Computed values

| Crystal | Symmetry | Case | Theory | Result | experiment |
|---|---|---|---|---|---|
| karrooite (MgTi2O5) | - | Ag_Ti defect, substituted fraction x = 1/12 | HSE06 | computed largest eigenvalue gap in the neighborhood of the Fermi level 1.728 eV; computed E_gap (HOMO-LUMO) 1.676 eV; total spin moment ms of the cell 1 Bohr magnetons; largest atomic spin magnetic moment 0.356 Bohr magnetons | undoped MgTi2O5 (pseudobrookite, Cmcm): band gap 3.4 eV |
| MgZrTiO5 | Cmc21, no. 36 | Sc_Ti defect, substituted fraction x = 1/6 | r2SCAN | total spin moment ms of the cell 1 Bohr magnetons; largest atomic spin magnetic moment 0.437 Bohr magnetons | - |
| YZrSe3 | P21/m, no. 11 | (010) surface plane, slab thickness = 5.7 Å | LDA | electronic density of states near the Fermi level (within about 0.2 eV) 0.596 states/eV per atom | - |
| LaTa2Fe3 | P4/mmm | (101) surface, 11.6 Å film | BEEF-vdW | WF 3.77 eV | - |